First-principles data

rhombohedral InAl3As2Sb2 [R3m, no. 160], (11-20)-oriented surface, thickness t = 8.5 Å | r²SCAN | E_vac − E_VBM 5.23 eV
AgCN4H4 [P-1], neutral N-on-Ag antisite, 40-atom cell | rVV10 | total magnetization of the cell 2 Bohr magnetons
Y2HfO5 [Cmcm], (001) surface, 5.4 Å film | r²SCAN | computed band gap 3.01 eV
Cd2HgO3 [R-3m] | HSE | formation energy -0.80 eV atom⁻¹